Simulation summary

At the rev-vdW-DF2//r2SCAN+rVV10 level, the reaction O-H* + Ge2H6 → O-GeH3* + GeH4 on amorphous SiO2 with 4.1 OH per nm² (1.45 nm² cell) (remark: r2SCAN+rVV10 missed its lab check on barriers; one patch of a glass that a learned potential made; the slab has a lower form) shows a reaction barrier from the adsorbed state of 2.01 eV and a transition-state energy relative to the separated reactants of 1.48 eV.
At the rev-vdW-DF2//r2SCAN+rVV10 level, the etch step (*Si)3Si• + PF5(g) → (*Si)3SiF + PF4(g) (the dangling bond taking F from PF5) on (111) surface of silicon with every outermost atom terminated by a single hydrogen atom (periodic slab with a lateral area of 1.15 nm²) (remark: r2SCAN+rVV10 missed its lab check on barriers; semilocal DFT tends to lower or remove radicals' barriers) shows an activation energy Ea with respect to the adsorbed reactant state of 0.55 eV, a transition-state energy relative to the separated reactants of 0.34 eV, a reverse barrier from the adsorbed products of 0.97 eV and an overall activation energy (maximum energy rise from any state to any later state, desorption included) of 0.55 eV.